Computed values

PET-MAD-S 1.6 (machine-learned potential) gives tetragonal strontium aluminum tantalate in P4/mmm, no. 123 (uniaxial strain ε = -0.5% along [100]) a V/N of 12.0 A^3/atom.
PBE predicts that monoclinic LiMn₂O₃ in C2/c, no. 15 (remark: not the ground state) has a magnetic moment of 1.33 μB/atom.
PBEsol0 predicts that Bi2S3 in R-3m (-1.5% biaxial strain in the (0001) plane) has a computed lowest direct band-gap energy E_dir of 1.978 eV. As measured, Bi2S3 (Pnma) has a smallest direct gap of 1.7 eV (electrodeposited film).
MACE-MPA-0 (machine-learned potential) gives Pt3Pd2Ni2 in R3m an elastic tensor component C44 of 49.86 GPa.
PET-OMAD-S (machine-learned potential) predicts that trigonal SeSn₃Te₂ in P3̄m1, no. 164 (at 4 GPa) has a lowest optical phonon frequency at Γ (imaginary shown as negative) of 70.31 cm⁻¹.
PBE predicts that monoclinic AlCu₂Pt in C2/m, no. 12 has a lattice constant a of 9.193 Å, a cell length b of 2.801 Å, a unit cell dimension c of 4.380 Å, a crystallographic density D_x of 10.68 g/cc, a mean distance to the closest neighbouring atom of 2.593 Å and a β (conventional cell) of 105.6 degrees.
r2SCAN predicts that ThSbTe in P4/nmm (+1% biaxial strain in the (001) plane) has an electronic density of states near the Fermi level (within about 0.2 eV) of 0.388 states/eV per atom, a strain energy of 2.024 meV/atom and an average in-plane normal stress (+ tensile, − compressive) of 1.139 GPa.
PBEsol predicts that monoclinic ordered Sn₀.₂₅Si₀.₅Ge₀.₂₅O₂ in C2, no. 5 (uniaxial strain ε = +1.2% along [010]) has a computed bandgap energy of 3.41 eV.
PET-MAD-S 1.6 (machine-learned potential) gives rhombohedral AsFK₄ in R3̄m, no. 166 a V/N of 29.7 A^3/atom.
PET-OMAD-S+D3(BJ) (machine-learned potential) gives Sn2SSe3 in Pm (+1.6% uniaxial strain along [001]) a V/N of 22.9 A^3/atom.
SCAN predicts that monoclinic CCrMo₃N₃ in Pm, no. 6 (at 1.5 GPa) has a V/N of 9.6 A^3/atom.
PET-OMat-S (machine-learned potential) gives TaSiGe2 in P3m1 (remark: without LO-TO splitting) a highest Γ-point phonon frequency of 353 cm⁻¹.
optB88-vdW predicts that 1T-HfSe2 in P-3m1 (+2.25% shear strain between [11-20] and [0001]) has a strain energy of 0.398 meV/atom and a shear stress σ_s of 0.223 GPa.
LDA predicts that rhombohedral C₃Hf₂NZr₂ in R3̄m, no. 166 (-1.2% (0001) biaxial strain) has an electronic density of states near the Fermi level (within about 0.2 eV) of 0.177 states/eV per atom.
r2SCAN+D3(BJ) gives rhombohedral GeSc₂Te₄ in R3̄m, no. 166 a V/N of 30.9 A^3/atom.
PBEsol gives orthorhombic PtReS₂Te₂ in Imm2, no. 44 (+2% (100) biaxial strain) a V/N of 23.8 A^3/atom.
PBEsol predicts that monoclinic ordered ZrTa₀.₅Nb₀.₅Si₂ in P2/m, no. 10 (+1% (100) biaxial strain) has an electronic density of states near the Fermi level (within about 0.2 eV) of 0.578 states/eV per atom, a strain energy of 0.985 meV/atom and an average in-plane normal stress (+ tensile, − compressive) of 0.882 GPa.
LDA predicts that tetragonal AlCdZn in P4mm, no. 99 has a V/N of 17.2 A^3/atom.
r2SCAN predicts that tetragonal barium triselenide in P4̄2₁m, no. 113 (+0.75% (001) biaxial strain) has a strain energy of 0.698 meV/atom and an average in-plane normal stress (+ tensile, − compressive) of 0.557 GPa.
r2SCAN predicts that orthorhombic CrF₄O₄V₃ in Ama2, no. 40 has a maximum spin magnetic moment on a single atom of 3.000 Bohr magnetons.
PBE gives orthorhombic ordered Sn₀.₅Si₀.₅O₂ in Cmmm, no. 65 (-1.6% (100) biaxial strain) a V/N of 10.0 A^3/atom.
WC predicts that Rh2Cu in I4/mcm (+1.5% biaxial strain in the (100) plane) has an electronic density of states near the Fermi level (within about 0.2 eV) of 1.542 states/eV per atom, a spin polarization near the Fermi level of -7.79 % and a maximum spin magnetic moment on a single atom of 0.753 Bohr magnetons.
WC predicts that monoclinic AgLaSTe in P2₁/c, no. 14 has an average electron effective mass of 0.36 mₑ.
vdW-DF2 gives orthorhombic ordered WS₁.₅Te₀.₅ in Pmn2₁, no. 31 a direction-averaged hole mass m_h (harmonic mean) of 0.924 mₑ.